DFT-r2SCAN predicts that the complex formed by a silicon substitutional on gallium and a nitrogen substitutional on phosphorus (SiGa–NP) in GaP (q = -1, point group Cs) has a length of the N–Si bond at the defect center in a supercell of 64 lattice sites with single-k-point sampling of 1.727 Å and a net spin magnetic moment of 0 μ_B.

PBEsol at r2SCAN's lattice predicts that the complex formed by an yttrium substitutional on hafnium and a nitrogen substitutional on oxygen (YHf–NO) in hafnon (HfSiO$_{4}$) (q = 0, point group Cs) has a nitrogen–silicon bond distance in the defect center of 1.743 Å.